{"compound": "Ti2TaNb8", "system": "(001)-cut slab, about 12 Å thick (on the ordered crystal's own axes)", "method": "HSE06", "remark": "doubtful: this k-mesh is coarse for a metal", "work function [eV]": 3.60}
{"compound": "Cu8Sn", "space_group": "#139", "system": "(001) surface, 3.7 Å film", "method": "r²SCAN+D3(BJ)", "work function [eV]": 4.52}
{"compound": "IrCu2O5", "space_group": "C2/c", "system": "N substituting for O (2-fold site), 1 in 30", "method": "SevenNet-0 (machine-learned potential)", "substitution energy [eV]": 3.01}
{"compound": "U2SbN2", "space_group": "I4/mmm", "system": "(101) surface, 7.3 Å film", "method": "HISS", "net magnetic moment [μB/atom]": 0.60}
{"compound": "Cd2Hg2SeTe3", "space_group": "Amm2", "method": "HSE06", "calculated widest gap near the Fermi level [eV]": 0.458, "calculated gap between filled and empty levels [eV]": 0.458}
{"compound": "Hf2TaS3Se3", "space_group": "P3m1", "system": "neutral S-on-Hf antisite (site 1 of 2), 36-atom cell", "method": "rVV10", "density of states within about 0.4 eV of the Fermi level [states/eV per atom]": 0.274}
{"compound": "La5Co2Sn", "space_group": "#69", "system": "substitutional Ru on the Co site, 1 in 8", "method": "HSE06", "density of states within about 0.4 eV of the Fermi level [states/eV per atom]": 0.779}
{"compound": "Mn3Sn2Se2", "space_group": "#166", "system": "substitutional Sb on the Sn site (12-fold site), 1 in 8", "method": "PBEsol", "substitution energy [eV]": 0.29}
{"compound": "Sc3Ru2Co", "space_group": "#12", "method": "optPBE-vdW", "density of states within about 0.4 eV of the Fermi level [states/eV per atom]": 0.819}
{"compound": "Hf2Sn3S4Se6", "space_group": "#156", "system": "neutral Hf vacancy defect (next to 6 S), 45-atom cell, from the pure elements", "method": "r2SCAN", "remark": "doubtful: it includes the strain energy of another functional's geometry", "formation energy [eV]": 9.54}
{"compound": "Hf2Cr3Si", "space_group": "P63/mmc", "system": "La substituting for Hf, 1 in 12", "method": "SOGGA", "density of states within about 0.4 eV of the Fermi level [states/eV per atom]": 0.918}
{"compound": "Co4IrPtPd2Si4", "space_group": "#121", "method": "MACE-MPA-0 (machine-learned potential)", "volume [Å³/atom]": 13.9}